Simulation summary

RuFe3Cd4 (space group P4/mmm, #123) | PET-OMat-S (machine-learned potential) | lowest optical phonon at the zone centre (negative if imaginary): 64.68 cm⁻¹
Sr2GeO2Te2 (space group C2/m), at 3 GPa | PBEsol | hole mass (harmonic mean over directions): 0.325 m_e
Mn3Sn2Se2 (space group R-3m, #166), ferromagnetic (0001) planes stacked antiferromagnetically | r2SCAN (remark: doubtful: it includes the strain energy of another functional's geometry) | energy relative to the ferromagnetic start: 11.33 meV per Mn atom
Sr2HfTiO6 (space group P4/mmm), at 5 GPa | GW (G0W0@r2SCAN) | onset of strong absorption (10 per μm): 5.053 eV | reflectance at 589 nm: 12.19 % | refractive index at 589 nm: 2.073 | extinction coefficient at 589 nm: 0.000 | refractive index at 193 nm: 1.953 | extinction coefficient at 193 nm: 1.007